Simulation summary

[DFT-r2SCAN] BiRbSTe in R3m (remark: without LO-TO splitting): highest optical phonon frequency at Γ = 206 1/cm
[DFT-r2SCAN] CsAlSeS in Ama2 (remark: without LO-TO splitting): highest optical phonon frequency at Γ = 501 1/cm
[DFT-PBEsol] NaK₂H₂F in Cm, (001) biaxial strain, ε = +1.2% (remark: without LO-TO splitting): highest optical phonon frequency at Γ = 874 1/cm
[DFT-r2SCAN] Al₃InN₃Sb in Pm, in the unit cell of InAl₃N₃As (remark: without LO-TO splitting): highest optical phonon frequency at Γ = 784 1/cm
[DFT-HSE06] VTa₂Nb₂ intermetallic in C2/m (remark: without LO-TO splitting): highest optical phonon frequency at Γ = 226 1/cm
[MACE-MPA-0 (machine-learned potential)] LaRh2Pd4 in I4/mmm (remark: without LO-TO splitting): highest optical phonon frequency at Γ = 177 1/cm
[CHGNet 0.3.0 (machine-learned potential)] ordered GaSb₀.₇₅P₀.₂₅ in P-43m, under uniaxial strain of -4.5% in the [111] direction (remark: without LO-TO splitting): highest optical phonon frequency at Γ = 258 1/cm
[DFT-PBEsol] ordered Ba₀.₅Sr₀.₂₅Ca₀.₂₅S in P2/m (remark: without LO-TO splitting): highest optical phonon frequency at Γ = 247 1/cm
[r²SCAN+rVV10] ordered CdS₀.₅Te₀.₅ in R-3m, at 2 GPa (remark: without LO-TO splitting): highest optical phonon frequency at Γ = 211 1/cm
[DFT-r2SCAN] ordered Li₀.₅Na₀.₅NbS₃ in Pmm2 (remark: without LO-TO splitting): highest optical phonon frequency at Γ = 511 1/cm
[DFT-PBEsol] Cu4TeSe5 in I4/m (remark: without LO-TO splitting): highest optical phonon frequency at Γ = 215 1/cm
[PET-MAD-S 1.6 (machine-learned potential)] ordered In₀.₅Ga₀.₅P₀.₂₅Sb₀.₇₅ in P3m1 (remark: without LO-TO splitting): highest optical phonon frequency at Γ = 313 1/cm
[DFT-r2SCAN] beta-aluminum titanate, under uniaxial strain of +2.4% in the [010] direction, other dimensions fixed (remark: without LO-TO splitting): highest optical phonon frequency at Γ = 864 1/cm
[DFT-PBEsol] MgYIr2Ga2 in P-3m1, -1% biaxial strain in the (0001) plane (remark: without LO-TO splitting): highest optical phonon frequency at Γ = 314 1/cm
[DFT-PBEsol] L12 Co₃Ti in Pm-3m (remark: without LO-TO splitting): highest optical phonon frequency at Γ = 284 1/cm
[DFT-PBEsol] ordered Ge₀.₅Sn₀.₅S₀.₇₅Se₀.₂₅ in Cm (remark: without LO-TO splitting): highest optical phonon frequency at Γ = 224 1/cm